DFT results

Calculations on Sn$_{4}$Ag$_{6}$CdLi$_{5}$ (Fmm2) (-3% uniaxial strain along [001]) with PBE yield a volume of 18.7 Å³ per atom.
With WC, we obtain for MgZn2Se3 (Imm2) (+1.5% uniaxial strain along [001]) a volume of 24.3 Å³ per atom.